First-principles data

CH3N(CH)NH2(ads) → CH3NCH(ads) + NH2(ads) on W(110)
functional: rev-vdW-DF2
r‡(N–N), breaking bond: 1.81 Å
imaginary frequency of the transition state (magnitude, rigid slab): 471 cm⁻¹
net Bader charge on the adsorbate in the activated complex: -0.89 e
zero-point energy correction to the forward activation energy: -0.07 eV

SiH2I2 on the Si-terminated (111) facet of TiSi2 (C54 structure) after preadsorption of 10.3 CH3 per nm², 1.36 nm² of surface per periodic cell
functional: rev-vdW-DF2
remark: the surface itself rearranges; the layer rearranges into a lower form than its reference; the layer has a lower arrangement that the search missed; may include a further rebuilding of the surface
adsorbate net charge from Bader charge analysis: 0.02 e
work function shift upon adsorption: -0.08 eV
harmonic ν_max of the adsorbate: 2201 cm⁻¹

0.25 ML O(fcc)/Ir(111)-(2×2), W atom (in Cl3OW; bonded to O and 3 Cl, and to O and Ir of the surface) of reacted WOCl4 (split into Cl3OW (on Ir and O) and Cl (on Ir)), coverage 0.98 × 10¹⁴ cm⁻²
functional: RPBE ΔSCF on r²SCAN+rVV10 geometries
remark: not checked against measurements; other products may be lower; less sure for a transition metal in a compound
W 4f7/2 CLS after adding the surface's pre-adsorption work function (ref. W bonded to O and 4 Cl in WOCl4 gas): -3.54 eV

PH3 on GaN(0001) covered by Cl at three-quarters of a monolayer, counted per top Ga atom, intact molecule, surface coverage 0.95 nm^-2
functional: rev-vdW-DF2//r²SCAN+rVV10
remark: not checked against measurements; the slab has an unscreened polarization field; at best metastable, as a reacted form is lower in r2SCAN+rVV10; a bond of the surface opens
adsorption energy, negative when adsorption is favourable: -0.33 eV

C-type Y2O3, vacancy–vacancy defect pair (VO–VO), charge 0, atom: Y with 4 O at 2.26 to 2.29 Å, 2.3 Å from the defect
functional: HSE06 ΔSCF on r²SCAN geometries
remark: such values missed their lab check, which had only other elements
yttrium 3d core-electron binding energy minus its value at the same site in the defect-free lattice: -0.89 eV
Y 3d core-level binding energy shift relative to the average over Y sites in the perfect crystal: -0.91 eV

SiH3 adsorbed on the Si-terminated Mo3Si(110) surface pre-covered by 5.9 I nm⁻², 1.35 nm² of surface per periodic cell
functional: optB88-vdW//rev-vdW-DF2
remark: the same calculation in rev-vdW-DF2 missed its lab check on clean surfaces; an adsorbed state may be short-lived
E_f (vs. SiH4(g), H2(g)): 0.43 eV
change in E_ads with respect to the pristine surface (positive = less strongly bound): 1.41 eV

pristine Mo(110), band of the C-H stretch of CH2 bonded to C and three Mo (the higher in wavenumber of 2 such; one mode per cell) at the reacting site after the step Et* → CH2=CH2* + H* (earlier: Et is adsorbed alone), cell covering 1.1 square nanometres
functional: rev-vdW-DF2
remark: the product may have lower forms
average length of the stretching bonds: 1.106 Å

ZrSi2 [Cmcm, orthorhombic], Cu in solid solution, chemical potentials bounded by the elemental phases or spontaneous vacancy formation, competing compounds not considered
functional: r²SCAN
remark: this method missed its lab check
equilibrium activation energy for diffusion by the Zr vacancy mechanism, relative to its most stable site (Zr-rich limit): 10.49 eV
equilibrium activation energy for diffusion by the Si vacancy mechanism, relative to its most stable site (Zr-rich limit): 1.47 eV
equilibrium activation energy for diffusion by the Zr vacancy mechanism, relative to its most stable site (Si-rich limit): 6.53 eV
equilibrium activation energy for diffusion by the Si vacancy mechanism, relative to its most stable site (Si-rich limit): 2.27 eV

amorphous HfO2 initially with 6.7 OH per nm², after 3.3 per nm² of the OH were replaced with F, recoil ejection of F from the surface, single recoil event of 9.932 eV, F knocked outward at 0° to the surface normal, starting 1.93 Å below the highest atom, 2 F-Hf bonds to the substrate, 1.19 nm² supercell at 0 K
functional: r²SCAN molecular dynamics
remark: the fragment may still share charge with the slab where its flight was stopped; a learned potential made the glass
local magnetic moment in the atomic spheres of the F at 5.42 fs: 0.00 μ_B
local magnetic moment in the atomic spheres of the F at 11.14 fs: 0.00 μ_B
local magnetic moment in the atomic spheres of the F at 16.38 fs: 0.00 μ_B
local magnetic moment in the atomic spheres of the F at 23.51 fs: 0.00 μ_B
local magnetic moment in the atomic spheres of the F at 31.67 fs: 0.00 μ_B
local magnetic moment in the atomic spheres of the F at 39.13 fs: 0.00 μ_B

solid Ir(C9H15O2)3 (C9H15O2 has SMILES CCCCC(C(C)=O)=C(C)[O-]), molecular crystal, space group P-1, Z = 2 in the primitive cell, hypothetical structure based on the Co analogue
functional: rev-vdW-DF2
remark: this method missed its lab check on differences between like compounds; this functional's sublimation energies depend on the pseudopotentials
electronic energy change on sublimation (no vibrational terms): 204.0 kJ mol⁻¹
enthalpy of sublimation at 298 K, estimated as the static sublimation energy minus 2RT: 199.0 kJ mol⁻¹
cohesive energy of the crystal relative to unrelaxed molecules: 221.2 kJ mol⁻¹
energy change upon gas-phase geometry optimization of a molecule extracted from the crystal: -17.2 kJ mol⁻¹

C [Fd-3m], Ti on C's site, charge +1, spin 1/2, about C1 symmetry, nucleus: C with 4 C at 1.52 to 1.55 Å, 3.91 Å from the atom with the most spin
functional: HSE
smallest-magnitude principal component of the carbon-13 HFC tensor: 2.23 MHz
¹³C hyperfine tensor eigenvalue with the second-largest absolute value: 2.36 MHz
principal ¹³C hyperfine coupling constant of largest magnitude: 11.2 MHz
core-polarization contribution to the ¹³C isotropic hyperfine coupling constant: -2.87 MHz

the product complex of the gas-phase silylation Al(CH3)2Cl + Si2Cl6 → Al(SiCl3)(CH3)2 + SiCl4, singlet
functional: r²SCAN-D4//ωB97X-D3(BJ)
remark: not checked against measurements
enthalpy at 298 K with respect to the infinitely separated reactants: 41.5 kJ mol⁻¹

second intermediate in the aqueous cleavage of the Si-O bond of Si(OH)3-OB(OH)3⁻ (a cluster model of borosilicate glass) by HF with H3PO4, 3 further explicit waters, etchant at 1 mol/L, its parts already together, associative path; at this point: adduct
functional: ωB97M-V/SMD//B3LYP-D4
Wiberg index of the scissile Si–O bond to the leaving group: 0.38
IAO charge on the central Si atom: 1.92 e
leaving-oxygen IAO charge: -0.72 e
WBI(Si–F, new bond): 0.52

clean nickel (111) surface, ordered monolayer of the thiol C10H5F17S (R-SH → RS* + ½ H2, R = 1H,1H,2H,2H-perfluorodecyl), areal density 2.4 nm⁻², 1-molecule supercell
functional: optB88-vdW on rev-vdW-DF2 geometries
remark: not checked against measurements; uncertain by about 0.2 μB
coating-induced spin moment change of the ferromagnetic slab: -0.7 μB per molecule

amorphous SiO2 containing one OH for every six silicon atoms (simulated as Si36O75H6), reaction Si-OH + CH3OH → Si-OCH3 + H2O of one molecule with one Si-OH bond, scission of one typical 1.61 Å bond, first shell of attacked Si: 4 O, of departing O: 1 H + 1 Si, O-centered angle involving this bond 122°
functional: rev-vdW-DF2 on r²SCAN+rVV10 geometries
remark: not checked against measurements; the glass is a bond-switching model
encounter complex energy relative to the infinitely separated molecule and glass: 0.02 eV

reaction AlH3(N(CH3)3)* → AlH3* + N(CH3)3* on Al-terminated Al3Ti(110) precovered with 7.1 CH3 per nm², 1.4 nm² of surface per periodic cell
functional: harmonic transition-state theory on r²SCAN+rVV10//rev-vdW-DF2
remark: the same calculation in rev-vdW-DF2 missed its lab check on clean surfaces' barriers; an adsorbed state may be short-lived; the layer has a lower arrangement that the search missed; the search may have missed a lower arrangement of the layer; the layer is metastable; may be too fast, as any rise to the separated fragments isn't counted
log10(kf/s⁻¹) at 200 °C: 10.3
log10(kf/s⁻¹) at 300 °C: 10.9
log10(kf/s⁻¹) at 400 °C: 11.3

gas-phase reaction RhF3 + H2 → RhHF2 + HF
functional: transition-state theory on CCSD(T)//PBE0-D3(BJ)
remark: not checked against measurements; the program warned about an electronic state; oxidative addition wasn't searched
lg(k′/s⁻¹) at 200 °C and 100 Pa coreactant partial pressure, pseudo-first-order: 0.4
lg(k′/s⁻¹) at 300 °C and 100 Pa coreactant partial pressure, pseudo-first-order: 1.0
lg(k′/s⁻¹) at 400 °C and 100 Pa coreactant partial pressure, pseudo-first-order: 1.4

amorphous-phase GeSe, reaction Ge-Se + HF → Ge-F + H-Se of one molecule with one Ge-Se bond, at one 2.37 Å bond picked for a low transition state, with the attacked Ge bonded to 2 Se and 2 Ge, and the leaving Se to 2 Ge at an angle of 113° to the bond, at the transition state
functional: r²SCAN+rVV10
remark: a learned potential made the glass; other bonds change too; the highest of 2 saddles; the attacked bond doesn't fully break
imag. freq. (rest of host fixed): 48 cm⁻¹
r(Ge_attacked–Se_leaving): 2.50 Å
separation between the Ge under attack and the incoming molecule's F: 2.08 Å
distance of the transferred hydrogen atom from the molecule's fluorine atom: 2.63 Å
distance between the leaving Se and the transferred H: 1.48 Å

(101) face of low-cristobalite SiO2 carrying 4.9 F atoms per nm², recoil ejection of Si from the surface, single recoil event of 32.23 eV, Si knocked outward at 0° to the surface normal, starting 2.44 Å below the highest atom, 4 Si-O bonds to the substrate, 1.63 nm² supercell at 0 K
functional: r²SCAN molecular dynamics
local magnetic moment in the atomic spheres of the Si at 3.71 fs: 0.00 μ_B
local magnetic moment in the atomic spheres of the Si at 7.8 fs: 0.18 μ_B
local magnetic moment in the atomic spheres of the Si at 11.4 fs: 0.30 μ_B
local magnetic moment in the atomic spheres of the Si at 16.03 fs: 0.12 μ_B
local magnetic moment in the atomic spheres of the Si at 21.25 fs: 0.02 μ_B
local magnetic moment in the atomic spheres of the Si at 27.21 fs: 0.04 μ_B

Hf0.25Zr0.75O2:Sr (6.25 cat%) in the monoclinic P21/c phase with compensating V_O on 3.12% of sites, relaxed lattice parameters and positions (zero stress), one Zr23Hf7Sr2O62 SQS, no configurational averaging
functional: HSE06 on r²SCAN+rVV10 geometries
remark: not checked against measurements
energy difference from the polar Pca2_1 phase, E − E(Pca2_1): -39.8 meV per formula unit

2×1-reconstructed (100) face of germanium with each row consisting of identically oriented SH–Ge–Ge–H dimers, band of the Ge-S stretch of SH bonded to Ge (2 modes per cell) at the reacting site before the step S-H* + HfCl4 → S-HfCl3* + HCl, cell covering 1.3 square nanometres
functional: GGA-PBEsol
ω_harm (intensity-weighted mean): 372 cm⁻¹

a single Cr adatom on monolayer MoTe2
functional: r²SCAN+rVV10
remark: the program warned about an electronic state
closest Te separation at the energetically most favourable adsorption site: 2.75 Å
adatom z coordinate at its ground-state site, with the clean surface's topmost atom at z = 0: 1.78 Å
Bader charge at the most stable site: 0.49 e
magnitude of the adatom's Hirshfeld magnetic moment (spin only) at the lowest-energy site: 4.81 μ_B

pristine Ru(0001), band of the symmetric W-C stretch of C bonded to O and W (one mode per cell) at the reacting site before the step W(CO)5* → W(CO)4* + CO* (earlier: W(CO)6 dissociates at its bond to CO), cell covering 1.0 square nanometres
functional: GGA-PBEsol
average length of the stretching bonds: 2.019 Å

bare wurtzite ZnO(10-10), ordered monolayer of the thiol C6HF5S (R-SH → RS* + H*, R = pentafluorophenyl, H* on a surface anion), areal density 2.98 nm⁻², 1-molecule supercell
functional: optB88-vdW on rev-vdW-DF2 geometries
remark: this kind of calculation missed its lab check; such changes were mostly too negative
work function change upon coating (vacuum level shift, no band bending): 0.28 eV

Zn4SeS3 [P-43m, cubic], interstitial arsenic (As_i), ordered alloy
functional: DD-RSH-CAM
remark: a lower state may be missing; the guest may have taken a host atom's site; this method missed its lab check
transition level (3+/+) above Ev: 1.06 eV
transition level (3+/+) below Ec: 2.65 eV

amorphous InGaO_x (In/Ga = 2/1), O atom (of a hydroxyl; neighbours In at 2.11 Å (which has 6 O), In at 2.14 Å (6 O), In at 2.35 Å (6 O); H at 0.975 Å; 0.97 Å from the defect) at interstitial H (charge -1; as a hydroxyl; nearest metals In at 2.4 Å, In at 2.5 Å, In at 2.5 Å, In at 2.6 Å and Ga at 3.0 Å)
functional: r²SCAN
remark: not checked against measurements; a learned potential made the glass; metals trap two of the electrons, and in HSE06 such forms are almost never as stable as charge +1; includes a lasting rearrangement of the glass; without the cell's charged background, about 0.2 eV higher per unit of positive charge; with the core hole its sign may differ
initial-state O 1s core-level shift (CLS) from the mean O binding energy in the defect-free film: 0.62 eV
initial-state O 1s core-level shift (CLS) from the same atom's binding energy in the pristine structure: 1.20 eV

clean β-Si3N4(10-10) surface, surface N atom (bonded to 4 Si; 1.9 Å below the adsorbate-free surface's top heavy atom; one of 3 alike) beside intact adsorbed EtOH, coverage 0.76 × 10¹⁴ cm⁻²
functional: HSE06 ΔSCF on r²SCAN+rVV10 geometries
remark: its lab check passed, but had no case like this; a bond of the surface opens
N 1s binding energy (referenced to the vacuum level of the adsorbate-free surface, calibrated to one measured line): 404.25 eV
N 1s binding energy shift relative to the substrate peak: 0.66 eV

Ta4N3 [I4/mmm, tetragonal], migration of the silver interstitial, rock-salt (B1) derivative with ordered vacancies
functional: PBEsol on r²SCAN geometries
remark: not checked against measurements
migration barrier within the (001) plane: 4.26 eV
upper bound on the 3D migration barrier: 5.01 eV
dissolution energy of Ag at the rate-limiting saddle point (reference: bulk silver): 10.72 eV

the reaction CoCp(CO)2* → Co(CO)2* + (Cp)* on Si-terminated CoSi2(111) precovered with 2.0 (Cp) per nm², 1.49 nm² cell
functional: RPBE//rev-vdW-DF2
remark: the layer rearranges into a higher form than its reference, and a lower one may exist; the search may have missed a lower arrangement of the layer; any barrier to entering the layer is left out; DFT didn't follow the whole path
transition-state energy relative to the gas-phase reactant: 1.62 eV

the aqueous oxidation of the Si-Si bond of Si(SiH3)(SnH3)(OH)-SiH3 (a cluster model of SiGeSn) by H2O2, 3 further explicit waters, etchant at 1 mol/L, multistep oxidation
functional: r²SCAN-D4/SMD//B3LYP-D4
remark: this method missed its lab check; the change with temperature is unreliable
log10 of the Eyring rate constant per bond (s⁻¹) at 80 °C and 1 M etchant: 2.5

a-Hf0.5Zr0.5O2-coated a-SiO2, O atom (bonded to 3 Hf at 2.00 to 2.21 Å; 3.5 Å from the defect's centre; 4.4 Å into the amorphous Hf0.5Zr0.5O2 from the interface) at interstitial H (charge -1; 3.0 Å into the amorphous Hf0.5Zr0.5O2 from the interface) in a stack
functional: r²SCAN ΔSCF on HSE06 geometries
remark: atoms' shifts narrowly missed their lab check; one small model of the interface
O 1s BE shift (reference: mean peak position inside the amorphous Hf0.5Zr0.5O2, defect absent): -0.49 eV

interstitial O near the interface of amorphous SiO2 on amorphous InGaZnO4, 1.8 Å into the amorphous SiO2 from interface 1, bonded to 2 Si at charge +2, bonded to 2 Si at charge -2
functional: r²SCAN
remark: one site in one model; the same calculation in HSE06 missed its lab check
(0/-2) charge transition level above the VBM of amorphous InGaZnO4: 1.22 eV